First-principles data

r2SCAN predicts that CsB2C4N(100) surface [Amm2, no. 38] has a specific surface energy of 0.26 J/m^2.
r2SCAN gives Sr6Gd12Al12O41 [Cm, no. 8] a D_calc of 6.93 g/cc, an E_compound − E_competing phases of 30 meV per atom and a cohesive energy (E_coh) of 6.53 eV per atom.
r2SCAN predicts that V12Ni8GeSi3 [R-3m] has a bulk modulus of 197 GPa.
r2SCAN+rVV10 gives Na16Hg3Te8 [I4/mmm] a total magnetic moment per atom of 0.00 μ_B/atom.